DFT results

compound & space group & system & functional & remark & result \\
\hline
ZrPt4Se8Te2 & P3m1 & on the lattice of VPt4Se8Te2 & HSE06+D3(BJ) & - & average DOS within approximately ±0.4 eV of the Fermi level 0.207 states/eV per atom \\
orthorhombic Zn$_6$Hg$_2$S$_6$TeSe & #44 & -1.6% biaxial strain in the (001) plane & Stillinger-Weber (force field) & - & strain energy per atom 3.728 meV/atom; mean biaxial stress (tension positive) -1.669 GPa \\
tetragonal CoSnF$_6$ & #87 & spins alternating (101) planes & DFT-r2SCAN & - & magnetic moment per atom 0.00 μ_B/atom \\
trigonal NbPt$_2$SSe$_5$ & #156 & - & r2SCAN+D3(BJ) & - & volume 21.4 A^3/atom \\
MoCo4Pt & F-43m & - & DFT-r2SCAN & doubtful & volume 12.3 A^3/atom \\
trigonal PoBiBr & #156 & - & HSE06+D3 & - & calculated min. direct gap 1.238 eV; median optical transition energy 3.871 eV \\
rhombohedral Mg$_2$Ni$_3$Si & #166 & -1% uniaxial strain along [0001] & DFT-PBEsol & - & calculated bandgap 0.00 eV \\
orthorhombic MnFeCo$_2$Si$_2$ & #26 & - & DFT-r2SCAN & - & average DOS within approximately ±0.4 eV of the Fermi level 0.523 states/eV per atom; spin polarisation of the electronic states near the Fermi level -49.73 %; largest single-site spin moment (m$_{max}$) 3.220 μB \\